Ta2GaC MAX phase in P63/mmc, Au substituting for Ga, 1 in 8
functional: HSE06
DOS within ~0.4 eV of EF: 0.296 states/eV per atom

Sn3Si5C6Ge2 in P1, No. 1, Al_Si (site 5 of 5), sublattice concentration 1/10
functional: r2SCAN+SOC
DOS within ~0.4 eV of EF: 0.037 states/eV per atom

RbCrSe2 in P-3m1, No. 164, I_Se, sublattice concentration 1/18
functional: r2SCAN
a-axis lattice constant: 3.879 Å
cell length c: 7.859 Å
average distance from the impurity site to the 3 nearest atoms: 2.928 Å
lattice volume change on a per-atom basis: 2.368 %

Mo3Co5 in Cmmm, No. 65
functional: r2SCAN
bulk modulus B: 279 GPa

Ni2MnFe in C2, No. 5
functional: SevenNet-0 (machine-learned potential)
Voigt–Reuss–Hill shear modulus: 50.03 GPa
E_VRH: 128.6 GPa
highest phonon frequency at q = 0 for the cell used in the calculation: 275.0 cm^-1
polycrystalline Poisson's ratio ν (Hill average): 0.285
polycrystalline longitudinal sound velocity: 4.427 km s⁻¹
shear sound speed (polycrystalline): 2.426 km s⁻¹

B20 PdGa, (001) slab, t_film = 14.6 Å
functional: r2SCAN+D3(BJ)-ATM
DOS within ~0.2 eV of EF: 0.261 states/eV per atom

Sr2Ca3Zn2 in P-1, No. 2, neutral Va_Ca (4-fold site), cell size N_atoms = 35
functional: r2SCAN+rVV10
DOS within ~0.4 eV of EF: 1.036 states/eV per atom

NbRuNiAl in F-43m, No. 216, (110) slab, t_film = 8.6 Å
functional: HISS
remark: doubtful: it includes the strain energy of another functional's geometry
E_surf: 2.13 J m-2

BeCuSeTe in Cc, No. 9
functional: WC
DOS within ~0.4 eV of EF: 0.554 states/eV per atom

Nb3Ru4Ga in R-3m
functional: PBEsol
bulk modulus B: 253 GPa

HfTaAl4 in F-43m, neutral Hf vacancy, 48-atom cell
functional: PBEsol
DOS within ~0.4 eV of EF: 0.408 states/eV per atom

Cs2PdH4 in P42/mnm, neutral H vacancy (site 2 of 2), 28-atom cell
functional: HSE06
calculated largest energy gap near the Fermi level: 1.668 eV
calculated energy separation between the highest filled and lowest empty states: 1.466 eV
total spin moment ms of the cell: 1 Bohr magnetons
largest on-site spin moment: 0.350 Bohr magnetons